Calculated properties

* tetragonal PdAu₆Cu (P4/mmm), Cu_Pd×, supercell size: 32 atoms, reference: pure elements: HSE (remark: doubtful: it includes the strain energy of another functional's geometry) E_form 0.32 eV
* tetragonal Ti₂TaNb₃Mn₆ (I4mm): GGA-PBEsol (remark: doubtful) magnetic moment per atom 0.04 μB per atom
* orthorhombic MoRh₂Co (Pmm2): PET-OMat-S (machine-learned potential) cell volume per atom 13.5 Å^3/atom
* TaNbMo2 (Cmm2), (010) surface, 9.2 Å film: rev-vdW-DF2 E_vac − EF 4.82 eV
* (10-10)-oriented rhombohedral Sc₄RhAu₂Ag surface (R-3m), film thickness 4.1 Å: r²SCAN surface energy 1.40 J m-2
* rhombohedral InSbTe₂ (R-3m): GGA-PBEsol cell volume per atom 30.8 Å^3/atom
* tetragonal double perovskite barium holmium tantalate: r²SCAN max. atomic spin moment ms 3.913 Bohr magnetons
* rhombohedral Hf₃Zr₂CN₄ (R3m), C_N× (site 2 of 4), simulation box of 30 atoms: r²SCAN mean outward NN displacement Δr around the defect -0.016 angstrom, max. displacement of host atoms 0.024 angstrom
* triclinic sodium orthogermanate (P-1), S_O (site 2 of 4), 1/16 substitution: r2SCAN+rVV10 substitution energy E_sub 2.17 eV
* (101)-oriented tetragonal V₅Cr₄Ni surface (P4/mmm), film thickness 11.3 Å: r²SCAN average nearest-neighbor distance ⟨dNN⟩ 2.384 angstrom, film thickness measured between the outermost atomic centers 10.41 angstrom, shortest nearest-neighbor distance 2.217 angstrom
* CaMnFeGe2 (I-4m2): HSE calculated bandgap energy 0.00 eV
* Ag6CdHg2Sn3S6Se6 (P1): PET-OMAD-S (machine-learned potential) ΔEf -0.23 eV per atom
* (010)-oriented monoclinic YHOSe surface (P2₁/m), film thickness 5.9 Å: r2SCAN+D3(BJ) E_vac − E_CBM 2.22 eV
* (110)-oriented cubic HfIrCuAl surface (F-43m), film thickness 8.8 Å: GGA-PBEsol E_vac − EF 4.18 eV
* monoclinic Mo₄S₅Se₂Te (Pm): HISS (remark: doubtful) effective mass of electrons 0.58 m_0
* (001)-oriented orthorhombic NbW₆Mo₅ surface (Immm), film thickness 20.1 Å: r2SCAN+SOC (remark: doubtful: it includes the strain energy of another functional's geometry) surface energy 3.32 J m-2
* (110)-oriented monoclinic K₂VBr₆ surface (C2/m), film thickness 11.7 Å: WC magnetic moment per atom 0.11 μB per atom
* tetragonal Y₂CoAl (P4/mmm), Ge_Al, 1/8 substitution: GGA-PBEsol DOS near EF (about ±0.4 eV) 0.589 states/eV per atom, spin polarisation near the Fermi level 1.38 %, net spin magnetization integrated over the cell 5.104 Bohr magnetons, max. atomic spin moment ms 0.952 Bohr magnetons
* TlHfS2F (P21/m), (010) surface, 7.3 Å film: HSE ionization potential (IP) 6.39 eV
* orthorhombic Sr₂CuF₆ (Cmce), Al_Cu, 1/4 substitution: HSE (remark: doubtful) calculated largest energy gap near the Fermi level 2.359 eV
* (001)-oriented orthorhombic Pt₆Cu₅As surface (Immm), film thickness 17.6 Å: HSE E_vac − EF 5.05 eV
* hexagonal WPt₃ (P6₃/mmc), Ta_W, 1/6 substitution: HISS DOS near EF (about ±0.4 eV) 0.348 states/eV per atom
* tetragonal Y₃VPd₁₂ (P4/mmm), Va_Y× (site 1 of 2), simulation box of 32 atoms: r²SCAN mean outward NN displacement Δr around the defect -0.071 angstrom, max. displacement of host atoms 0.142 angstrom
* (100)-oriented tetragonal V₅GaAl₂ surface (I4/mmm), film thickness 9.1 Å: BEEF-vdW (remark: doubtful: it includes the strain energy of another functional's geometry) surface energy 2.04 J m-2
* monoclinic ZrCl₂I₂ (P2/c), S_Cl, 1/12 substitution: rVV10 (remark: doubtful: the moment doesn't fit the electron count, so bands are partly filled on this k-mesh) net spin magnetization integrated over the cell 0.527 Bohr magnetons, max. atomic spin moment ms 0.126 Bohr magnetons
* (100)-oriented tetragonal Ga₅As₂Sb₃ surface (I-4m2), film thickness 8.4 Å: HSEsol calculated bandgap energy 1.09 eV
* (100)-oriented tetragonal KAgSe surface (P4/nmm), film thickness 4.4 Å: HSE calculated Eg (direct) 1.332 eV
* monoclinic WV₂MoSe₈ (Cm): rev-vdW-DF2 crystallographic density Dx 7.015 g cm⁻³, average nearest-neighbor distance ⟨dNN⟩ 2.493 angstrom, cell parameter a 12.78 angstrom, b lattice parameter 3.311 angstrom, c-axis lattice parameter 11.47 angstrom, angle β between the conventional lattice vectors a and c 98.75 °
* (110)-oriented cubic TiMnPtAl surface (F-43m), film thickness 6.3 Å: LDA (remark: doubtful) magnetic moment per atom 0.60 μB per atom
* tetragonal MgZr₃ (P4/mmm), V_Zr× (next to 4 Mg and 8 Zr), Mg-rich limit, 36-atom supercell: GGA-PBEsol E_form 1.91 eV
* RuCu8Al3 (P3m1), neutral Al-on-Cu antisite (site 2 of 8), 36-atom cell, from the pure elements: r²SCAN E_form -0.51 eV
* hexagonal Co₃Si (P6₃/mmc), Sb_Co, 1/18 substitution: r²SCAN cell parameter a 4.969 angstrom, c-axis lattice parameter 3.979 angstrom, doped-site bond distance d_avg, averaged over the 12 nearest neighbours 2.556 angstrom, ΔV_atom/V_atom 4.544 %